cyclo[C(CHCH)CHCHCHCHCH]* + * → cyclo[C(CHC)CHCHCHCHCH]* + H* over Mo(111) by harmonic transition-state theory on r2SCAN+rVV10//rev-vdW-DF2 (remark: the same calculation in rev-vdW-DF2 missed its lab check on barriers) -> decadic logarithm of the forward rate coefficient in s⁻¹ at 200 °C 8.1, decadic logarithm of the forward rate coefficient in s⁻¹ at 300 °C 8.9, decadic logarithm of the forward rate coefficient in s⁻¹ at 400 °C 9.6, log₁₀(k_−1/s⁻¹), reverse step, per site with θ = 1 for each reacting adsorbate, T = 300 °C 3.6
ligand-elimination step RhH* + H* → Rh* + H2* on Rh(111) by harmonic transition-state theory on r2SCAN+rVV10//rev-vdW-DF2 (remark: the same calculation in rev-vdW-DF2 missed its lab check on barriers; the slab's lower magnetic state isn't used) -> log10 of the forward rate constant in s⁻¹ at 200 °C, per site at unit coverages 6.3, log10 of the forward rate constant in s⁻¹ at 300 °C, per site at unit coverages 7.7, log10 of the forward rate constant in s⁻¹ at 400 °C, per site at unit coverages 8.7, log₁₀(k_−1/s⁻¹), reverse step, per site with θ = 1 for each reacting adsorbate, T = 300 °C 12.8